Au₄TeSe (P4mm) by r2SCAN+D3(BJ) -> D_calc 10.83 g/cm^3, average nearest-neighbor distance ⟨dNN⟩ 2.565 angstrom, cell length a 5.720 angstrom, cell length c 4.660 angstrom, mean interatomic distance between gold and its 6 nearest neighbouring atoms 2.775 angstrom
BaTeBr (Immm) by DFT (r2SCAN) -> D_calc 4.765 g/cm^3, average nearest-neighbor distance ⟨dNN⟩ 3.122 angstrom, cell length a 4.863 angstrom, cell parameter along the b axis 6.272 angstrom, cell length c 15.76 angstrom, average distance from the Te site to the atoms in its nearest-neighbour shell 2.799 angstrom
Zr₂Pt₂GePb (R3m) by DFT (r2SCAN) -> D_calc 11.20 g/cm^3, average nearest-neighbor distance ⟨dNN⟩ 2.671 angstrom, cell length a 4.461 angstrom, cell length c 22.00 angstrom, average nearest-neighbor distance at the 4-coordinate Pb site 2.785 angstrom
Ga₃Ca₂Ge (Cm) by DFT (r2SCAN) -> D_calc 4.726 g/cm^3, average nearest-neighbor distance ⟨dNN⟩ 2.775 angstrom, cell length a 10.72 angstrom, cell parameter along the b axis 4.331 angstrom, cell length c 7.117 angstrom, ∠(a, c) of the conventional cell 129.7 deg
HfTiMnNi (P4mm) by DFT (r2SCAN) -> D_calc 9.806 g/cm^3, average nearest-neighbor distance ⟨dNN⟩ 2.620 angstrom, cell length a 3.085 angstrom, cell length c 6.049 angstrom, average nearest-neighbor distance at the 14-coordinate Ni site 2.844 angstrom
HgMg₃O₄ (P3m1) by DFT (r2SCAN) -> D_calc 5.360 g/cm^3, average nearest-neighbor distance ⟨dNN⟩ 1.994 angstrom, cell length a 3.294 angstrom, cell length c 11.12 angstrom, average nearest-neighbor distance at the 4-coordinate Hg site 2.248 angstrom
IrLiCs₂Cl₆ (P3̄m1) by DFT (r2SCAN) -> D_calc 4.104 g/cm^3, average nearest-neighbor distance ⟨dNN⟩ 2.635 angstrom, cell length a 7.228 angstrom, cell length c 6.061 angstrom, average nearest-neighbor distance at the 6-coordinate Li site 2.531 angstrom
AgRhMo₆ (Pm3̄) by DFT (r2SCAN) -> D_calc 10.54 g/cm^3, average nearest-neighbor distance ⟨dNN⟩ 2.533 angstrom, cell length a 4.986 angstrom, average nearest-neighbor distance at the 12-coordinate Rh site 2.777 angstrom
RuAsSe (P2₁/c) by hybrid DFT (HSE06) -> D_calc 8.172 g/cm^3, average nearest-neighbor distance ⟨dNN⟩ 2.431 angstrom, cell length a 6.047 angstrom, cell parameter along the b axis 6.056 angstrom, cell length c 6.122 angstrom, ∠(a, c) of the conventional cell 112.4 deg [experimental value: density = 8.11 g/cm³ (arsenopyrite type, 298 K, X-ray density)]
In₂MgO₄ (Cmcm) by hybrid DFT (HSE06) -> D_calc 6.497 g/cm^3, average nearest-neighbor distance ⟨dNN⟩ 2.127 angstrom, cell length a 3.069 angstrom, cell parameter along the b axis 10.30 angstrom, cell length c 10.28 angstrom, average nearest-neighbor distance at the 6-coordinate In site 2.177 angstrom
Ta₂ZnO₆ (C2) by DFT (PBEsol) -> D_calc 7.822 g/cm^3, average nearest-neighbor distance ⟨dNN⟩ 1.880 angstrom, cell length a 9.920 angstrom, cell parameter along the b axis 3.844 angstrom, cell length c 6.285 angstrom, ∠(a, c) of the conventional cell 112.0 deg
MgPb₂SSe₂ (Imm2) by DFT (r2SCAN) -> D_calc 6.793 g/cm^3, average nearest-neighbor distance ⟨dNN⟩ 2.834 angstrom, cell length a 4.091 angstrom, cell parameter along the b axis 5.957 angstrom, cell length c 12.61 angstrom, average nearest-neighbor distance at the 6-coordinate Mg site 2.810 angstrom